Computed values

compound; case; method; remark; result
substitutional Mo on the Si site at the Si-terminated CoSi₂(111)/Ru(0001) coincidence interface; A = 0.86 nm² per solute, coincidence lattice of 7:13 surface meshes, azimuthal rotation 5.2°, Ru strained by 2% and 2%; r2SCAN meta-GGA; "not checked against measurements; an idealized interface, with no sites tried inside the Ru; the conductor would break within itself first"; free-surface segregation energy from a substitutional site in bulk CoSi₂ (negative if bound), solute on the CoSi₂ fracture surface -0.32 eV
B substituting for Si at the coincidence interface of Si-terminated CoSi2(111) with Ti(0001); one solute atom per 0.86 nm², matched at 7:12 surface cells, rotated by 10.9°, Ti strained by -2.2% and -2.2%; r2SCAN meta-GGA; "not checked against measurements; an idealized interface, with no sites tried inside the Ti; the partner has distorted; the fracture surfaces are metastable; may depend strongly on the coverage; the host has moments that may be an artifact; the interface was relaxed in a higher electronic state; the conductor would break within itself first"; surface segregation energy of the solute from a substitutional site in bulk CoSi₂ to the Ti fracture surface, negative when segregation is favorable -0.62 eV